Calculated properties

* Ti2AsTe2 (R-3m): rev-vdW-DF2 density ρ 6.23 g/cm³, energy above the convex hull of competing phases -8 meV/atom, DOS at the Fermi level 0.51 per eV per atom
* TiMo (Fd-3m): GGA-PBE density ρ 7.46 g/cm³, energy above the convex hull of competing phases 25 meV/atom, cohesive energy per atom 5.86 eV per atom, DOS at the Fermi level 1.69 per eV per atom
* PbPtSe (P3₁21): GGA-PBEsol energy cost of the most favourable interchange of two atoms of different species 3.31 eV
* LuAlC (Cmcm): r²SCAN+rVV10 magnetic moment per atom 0.00 μB per atom
* MgBe₂F₆ (P1): HSE calculated E_g (direct) 9.82 eV
* K4HgP2 (R-3m): HSE calculated E_g (direct) 1.77 eV, calculated electronic band gap E_g with SOC included 1.70 eV
* Mg2VN3 (Cc): r²SCAN density ρ 3.24 g/cm³, energy above the convex hull of competing phases 42 meV/atom, cohesive energy per atom 4.86 eV per atom
* Tl₂AgCuI₄ (I4̄2m): r²SCAN optical dielectric constant 6.16, frequency of the lowest Γ-point optical mode 17 cm-1, ω_max(Γ) with LO–TO splitting 141 cm-1, ν(Cu) for oscillation in unison with its own images 93 cm-1